Calculated properties

formula  symmetry  system  method  remark  result  measured
cadmium lead zirconium sulfide CdPbZr₂S₆  Pmm2  -  PET-MAD-S 1.6 (machine-learned potential)  -  softest optical mode frequency at q = 0 (negative if unstable) -32.75 cm⁻¹  -
BVO₄  Cmmm  -  PBEsol  -  softest optical mode frequency at q = 0 (negative if unstable) -477.9 cm⁻¹  -
MnNi₂ intermetallic  I4/mmm  -  PET-OMat-S (machine-learned potential)  -  softest optical mode frequency at q = 0 (negative if unstable) 181.2 cm⁻¹  -
ordered Ga₀.₇₅Al₀.₂₅  I4/mmm  -  PET-OMat-S (machine-learned potential)  -  softest optical mode frequency at q = 0 (negative if unstable) 52.87 cm⁻¹  -
SrCaPbTiO₆  I-4  -  PBEsol  -  softest optical mode frequency at q = 0 (negative if unstable) -136.7 cm⁻¹  -
TaNbCN  P4/mmm  -  PET-OMAD-S (machine-learned potential)  -  softest optical mode frequency at q = 0 (negative if unstable) -122.4 cm⁻¹  -
indium aluminum sulfide InAlS₃  R32  -  PBE  -  softest optical mode frequency at q = 0 (negative if unstable) 81.79 cm⁻¹  -
CoPtNi₂ intermetallic  Pmmm  -  EAM (force field)  -  softest optical mode frequency at q = 0 (negative if unstable) 89.67 cm⁻¹  -
TaWCrAsP2  Cm  -  MACE-MPA-0 (machine-learned potential)  -  softest optical mode frequency at q = 0 (negative if unstable) 79.38 cm⁻¹  -
molybdenum telluride MoTe₂  -  ultrathin sheet  PET-OMAD-S (machine-learned potential)  -  softest optical mode frequency at q = 0 (negative if unstable) 116.8 cm⁻¹  -
calcium silver arsenide CaAgAs  P-62m  -0.8% isotropic strain within the (0001) plane  PBE+D3(BJ)  -  softest optical mode frequency at q = 0 (negative if unstable) 82.36 cm⁻¹  -
Sc2O2Se  I4/mmm  -  MACE-MPA-0 (machine-learned potential)  -  softest optical mode frequency at q = 0 (negative if unstable) 21.40 cm⁻¹  -
In2PAs  P-4m2  +1.2% biaxial strain in the (001) plane  PBEsol  -  softest optical mode frequency at q = 0 (negative if unstable) 58.73 cm⁻¹  -
CuSbSe₂  R-3m  -  PBEsol  -  softest optical mode frequency at q = 0 (negative if unstable) 45.97 cm⁻¹  -
CuAl intermetallic  P-6m2  -2.25% [0001] uniaxial strain, lateral dimensions fixed  LDA  -  softest optical mode frequency at q = 0 (negative if unstable) 197.4 cm⁻¹  -
Si  C2/m  +1.6% isotropic strain within the (001) plane  GFN1-xTB (tight binding)  -  softest optical mode frequency at q = 0 (negative if unstable) 90.79 cm⁻¹  -
FeSe  -  sheet, +2% biaxial strain in its plane  PBEsol  doubtful  softest optical mode frequency at q = 0 (negative if unstable) 149.4 cm⁻¹  -
LaSc intermetallic  P4/mmm  -1% isotropic strain within the (001) plane  PET-OMat-S (machine-learned potential)  -  softest optical mode frequency at q = 0 (negative if unstable) 149.3 cm⁻¹  -
Ti₈Ge₇C  F-43m  -  PET-OMat-S (machine-learned potential)  -  softest optical mode frequency at q = 0 (negative if unstable) -74.17 cm⁻¹  -
ordered Hf₀.₄Zr₀.₂Ti₀.₄N  R3m  -  PET-OMat-S (machine-learned potential)  -  softest optical mode frequency at q = 0 (negative if unstable) 91.52 cm⁻¹  -
Cr3Si-type Nb₃Sb  -  -2.4% isotropic strain within the (001) plane  LDA  -  softest optical mode frequency at q = 0 (negative if unstable) 114.5 cm⁻¹  -
MgLiSn intermetallic  F-43m  -  PET-OMat-S (machine-learned potential)  -  softest optical mode frequency at q = 0 (negative if unstable) 158.3 cm⁻¹  -
t-Te  -  -1.6% isotropic strain within the (0001) plane  PET-MAD-S 1.6+D3(BJ) (machine-learned potential)  -  softest optical mode frequency at q = 0 (negative if unstable) 83.02 cm⁻¹  -
4H-SiC  -  at 4 GPa  PBEsol  -  softest optical mode frequency at q = 0 (negative if unstable) 188.5 cm⁻¹; average high-frequency dielectric constant 7.166  SiC (4H, P63mc) at ambient pressure: electronic permittivity 6.56 (in the basal plane)
O3-type NaCrS2  R-3m  -3% biaxial strain in the (0001) plane  MACE-MPA-0 (machine-learned potential)  -  softest optical mode frequency at q = 0 (negative if unstable) 142.1 cm⁻¹  -
WMo3N4  C2/m  -  PET-OMat-S (machine-learned potential)  -  softest optical mode frequency at q = 0 (negative if unstable) 83.62 cm⁻¹  -
Co₂PdNi intermetallic  Pmmm  -  PBE  -  softest optical mode frequency at q = 0 (negative if unstable) 118.8 cm⁻¹  -
manganese cobalt titanium oxide MnCoTi₂O₆  R3  -  rigid-ion Morse (force field)  not the ground state  softest optical mode frequency at q = 0 (negative if unstable) 150.1 cm⁻¹  -
iridium silicide IrSi  P2₁3  uniaxial [001] strain of +0.5%  PBEsol  -  softest optical mode frequency at q = 0 (negative if unstable) 115.0 cm⁻¹  -
ordered Ba₀.₅Sr₀.₅TiO₃  Amm2  +2.4% biaxial strain in (001), no Poisson relaxation  rigid-ion Morse (force field)  doubtful  softest optical mode frequency at q = 0 (negative if unstable) 101.9 cm⁻¹  -
SnPb2S3  Immm  +3% biaxial strain in the (001) plane  PBEsol  -  softest optical mode frequency at q = 0 (negative if unstable) -94.23 cm⁻¹  -
ordered KCl₀.₅Br₀.₅  R-3m  -  PBEsol  -  softest optical mode frequency at q = 0 (negative if unstable) 86.60 cm⁻¹  -